Simulation summary

Crystal	Space group	Case	Method	Remark	Result
a rearranged form of amorphous SiO2 with free OH, after adsorbing 2.8 HCl per nm²	-	1.45 nm² cell	HSE06//r²SCAN+rVV10	a rebuilt layer, which a real surface needn't reach; one patch of a glass that a learned potential made	VBM of the upper half of the slab vs. vacuum -9.05 eV; lowest empty level of the top half of the slab, measured from vacuum -1.63 eV
gas-phase reaction AlH2(dmap) → AlH(dmap) + H	-	dmap: 1-dimethylamino-2-propoxide	PBE0-D3(BJ)	not checked against measurements	reaction enthalpy at 298 K 350.5 kJ/mol; entropy change on reaction at a temperature of 298 K and a pressure of 1 bar 117 J/(mol K)
wurtzite AlN doped with 16.7% Sc on the cation sites	-	(0001) film at -1% biaxial strain, one quasi-random Al40Sc8N48 cell	r²SCAN+rVV10	-	density (ρ) 3.377 g/cm^3; effective frequency of polar phonons polarized perpendicular to c 656 cm-1; effective polar phonon frequency (∥ c) 571 cm-1
H at an interstitial site in amorphous In-Ga-Zn oxide (In:Ga:Zn = 2:1:3 at. ratio)	-	mean over sites	HISS + transition-state theory with r²SCAN prefactors	a learned potential made the glass; not checked against measurements	log10 proton hopping rate [s⁻¹], lowest-Ea jump to a neighboring O, charge +1, 100 °C 5.9; log10 proton hopping rate [s⁻¹], lowest-Ea jump to a neighboring O, charge +1, 250 °C 7.7; log10 proton hopping rate [s⁻¹], lowest-Ea jump to a neighboring O, charge +1, 400 °C 8.9
alpha-TeO2	P41212	N on O's site	r2SCAN	-	unpaired electron number in the q = +5 state 0.0; unpaired electron number in the q = +2 state 1; unpaired electron number in the q = +1 state 0.0; unpaired electron number in the q = -1 state 0.0
gas-phase dissociation TaCl(NMe2)⁻ → Ta(NMe2) + Cl⁻	-	-	ωB97M-V//ωB97X-D3(BJ)	not checked against measurements; a ground state's spin is unsure	fragmentation energy at 0 K 2.18 eV
3-layer stack of MoSi2N4 in AbBcBbA BaAcAaB AbBcBbA stacking	-	sites lettered from the bottom, anions in capitals	HSE06 on r²SCAN+rVV10 geometries	not checked against measurements	proportion of the conduction-band-edge state localised in layer 2 from the bottom 33 %; proportion of the conduction-band-edge state localised in layer 3 from the bottom 33 %
atomic H adsorbed on GaN(10-10), with one NH2 on each top Ga and one H on each top N	-	coverage 1.01 per nm²	rev-vdW-DF2//r²SCAN+rVV10	not checked against measurements; a self-trapped state could be lower; the gap nearly closes, so it's sensitive to the cell and method	adsorption energy, defined as E(adsorbate/surface) − E(surface) − E(free adsorbate) -1.53 eV; adsorption energy per half H2 molecule consumed, free H2 as reference 0.90 eV
Ag on Ta's site in amorphous Ru50Ta50	-	mean over sites	RPBE on r²SCAN geometries	not checked against measurements; a learned potential made the glass; only 2 sites gave a value; sites were chosen for an easy hop of the host's atom	binding energy to a neighboring Ta vacancy (positive = attractive) 0.10 eV; Em (hop into adjacent Ta vacancy) 0.59 eV
GaPt5P	P4/mmm	r2SCAN structure	r²SCAN + spin-orbit coupling + Boltzmann transport with a constant relaxation time	the same calculation in r2SCAN missed its lab check on Hall coefficients for a constant mean free path; the lattice has imaginary phonons at 295 K in one or more functionals; a component's sign depends on the scattering that is assumed	ordinary Hall coefficient R0 at 295 K in a weak field parallel to a (negative for electron-like carriers) 9.98 ×10⁻¹⁰ m³/C; ordinary Hall resistivity per unit field ρH/B at 295 K for weak B along c (negative for electron-like conduction) 2.17 ×10⁻¹⁰ m³/C; orientation-averaged normal Hall coefficient at 295 K (low field, negative for n-type conduction) 7.37 ×10⁻¹⁰ m³/C
low-density amorphous InGaZnO4 (5.24 g/cm³)	-	O atom (bonded to 2 In and 1 Ga; 3.29 Å from the defect) at an O vacancy (charge 0; the missing O was bonded to 2 Ga and 1 Zn; nearest metals Zn at 1.4 Å, Ga at 1.7 Å, Ga at 2.8 Å, Ga at 3.6 Å and In at 3.7 Å)	r2SCAN	not checked against measurements; a learned potential made the glass; with the core hole its sign may differ	initial-state ΔBE(O 1s) vs. the O mean in the defect-free film 0.14 eV; initial-state chemical shift of the O 1s XPS binding energy from the same atom's defect-free value -0.17 eV
gaseous TiCl(OEt)	-	name: chloro(ethoxo)titanium	ωB97M-V//ωB97X-D3(BJ)	-	contribution of titanium 4s atomic orbitals to the molecular orbital holding the excess electron in the relaxed anion 58 %; contribution of titanium 3d atomic orbitals to the molecular orbital holding the excess electron in the relaxed anion 36 %; residual weight of the relaxed anion's extra-electron orbital after projecting out the occupied free-atom shells 5 %; root-mean-square orbital radius r_rms of the excess electron (relaxed anion) 2.2 Å